Formula; Symmetry; Case; Method; Remark; Result
substitutional Sb at the Al site 5.5 Å below the Al-terminated γ-TiAl(110) surface; -; Miller indices in the 4-atom cell setting; rev-vdW-DF2; this method missed its lab check on pure metals; substitution energy (Sb taken from gaseous SbH3 minus 3/2 H2, Al returned to solid Al) -1.20 eV
amorphous In-Ga oxide (In:Ga = 1:1); -; O atom (bonded to 1 In and 3 Ga at 1.88 to 2.34 Å), defect-free, quenched sample 3; r²SCAN; "such values missed their lab check; a learned potential made the glass; the sign means little, as η is near 1"; "quadrupole coupling C_Q of ¹⁷O -3.23 MHz; field-gradient asymmetry η 0.93"
β-Ga2O3; C2/m; Si dopant on a Ga site, q = +1, 4-coordinate Ga site, point group Cs; HSE06 at r2SCAN's lattice; -; mean distance from Si to 4 O neighbours (for the defect's Si) 1.649 Å
the gas-phase dissociative electron attachment e⁻ + S(OH)(OEt) → S(OEt)⁻ + OH; -; -; ωB97M-V//ωB97X-D3(BJ); not checked against measurements; thermochemical threshold energy at 0 K 1.48 eV
wurtzite AlN; P63mc; C dopant on a N site, μ_tot(q = +5) = 0 μB, μ_tot(q = +4) = 1 μB, q = +4 in a metastable atomic configuration; r²SCAN; "it has rearranged away from the named sites; an unsure charge correction; one charge would lose its carrier to a band; such energies were too low in their lab check"; "vertical emission energy if radiative (electron capture at charge +5) 4.09 eV; vertical photoionization energy (hole release from charge +5) 0.82 eV"
gaseous RhI(CO)2; -; name: dicarbonyliodorhodium; CCSD(T)//ωB97X-D3(BJ); "not checked against measurements; probably a little low, as the bonds to iodine come out too short"; "vertical electron affinity 1.92 eV; anion vertical detachment energy 2.81 eV"
polar o-HfO2 (Pca21) with 12.5% Al on the cation sublattice, 3.12% compensating vacancies on the O sublattice and sequential dopant filling of neighboring cation planes normal to the a axis; -; zero stress, Hf28Al4O62 supercell, single domain, axis 1 ∥ long axis, axis 3 ∥ P (fluorite reference); r2SCAN+rVV10; not checked against measurements; "elastic constant C44 89 GPa; elastic constant C55 51 GPa; elastic constant C66 97 GPa"
reaction of Ni(tmeda)Cl2* with Al(C2H5)2* to form Ni(tmeda)Cl* and Al(C2H5)2Cl* on Al/Ni-terminated NiAl(110); -; tmeda: tetramethylethylenediamine; rev-vdW-DF2; this method puts whole depositions too far uphill; reaction energy (each species adsorbed separately) -1.14 eV
low-density amorphous InGaZnO4 (5.24 g/cm³); -; O atom (neighbours Ga at 1.81 Å (which has 4 O), Ga at 1.87 Å (4 O), In at 2.23 Å (6 O)), defect-free, melt-quenched sample 3, broadened by 1 eV, energy scale aligned to the experimental peak of ZnO; r2SCAN with a full core hole; "such values missed their lab check; a learned potential made the glass"; "onset of the O K-edge absorption (where the cross-section reaches 0.25 Mb) 532.32 eV; centroid of the O K-edge absorption (over 528 to 548 eV) 538.52 eV; peak energy of the O K-edge absorption (1st of 2 peaks) 536.4 eV; peak energy of the O K-edge absorption (2nd of 2 peaks) 546.3 eV"
zinc-blende InP; -; Sc dopant on an In site, neutral defects at 1e20 cm⁻³; PBEsol (partly with r2SCAN force constants) + T-matrix and Boltzmann transport; the same calculation in r2SCAN missed its lab check; "mean phonon-defect scattering rate from the force-constant change alone (0.5 THz) 0.098 ns⁻¹; mean phonon-defect scattering rate from the force-constant change alone (1 THz) 2.7 ns⁻¹; mean phonon-defect scattering rate from the force-constant change alone (1.5 THz) 27 ns⁻¹; mean phonon-defect scattering rate from the force-constant change alone (2 THz) 30 ns⁻¹; mean phonon-defect scattering rate from the force-constant change alone (3 THz) 1.0 ns⁻¹"
Hf(OMe)4 adsorbed on bare W(110); -; 0.88 intact molecules per nm²; r2SCAN+rVV10; -; "shortest bond from adsorbate Hf to surface W 2.76 Å; shortest bond from adsorbate O to surface W 2.09 Å; largest change in Hf-O bond length on adsorption 0.217 Å; largest change in C-O bond length on adsorption 0.032 Å"
hexagonal WC; P-6m2; Ru diffusion by exchange with a vacancy, replacing carbon, with a carbon-site vacancy as its partner; HSE06 on r2SCAN geometries; "not checked against measurements; an upper bound; a hybrid on so coarse a k-mesh is unreliable in a metal; activation energies built on it missed their lab check"; migration barrier (within the (001) plane) 4.04 eV